ScCuGe (P6̄2m) by r²SCAN → average Bader charge of Sc 1.55 e, average Bader charge of Cu -0.29 e, average Bader charge of Ge -1.26 e
Cs₃Sr₂I₂Cl₅ (I4/mmm) by r2SCAN+rVV10 → average Bader charge of Cs 0.86 e, average Bader charge of Sr 1.59 e, average Bader charge of I -0.80 e, average Bader charge of Cl -0.84 e
Au8Sn2Ge (C2/m) by r²SCAN → average Bader charge of Au -0.28 e, average Bader charge of Sn 0.85 e, average Bader charge of Ge 0.57 e
sodium bifluoride (Pnnm) by r²SCAN → average Bader charge of Na 0.91 e, average Bader charge of H 0.73 e, average Bader charge of F -0.82 e
ScTiAl₄ (F4̄3m) by r²SCAN → average Bader charge of Sc 1.38 e, average Bader charge of Ti 0.87 e, average Bader charge of Al -0.56 e
MgTiZn₄ (Pmmm) by r²SCAN → average Bader charge of Mg 1.57 e, average Bader charge of Ti 1.17 e, average Bader charge of Zn -0.68 e
BaCeO3 (Pm-3m) by r²SCAN → average Bader charge of Ba 1.61 e, average Bader charge of Ce 2.32 e, average Bader charge of O -1.31 e
K₂CeSc₂S₆ (C2/m) by r2SCAN+rVV10 → average Bader charge of K 0.82 e, average Bader charge of Ce 1.96 e, average Bader charge of Sc 1.88 e, average Bader charge of S -1.23 e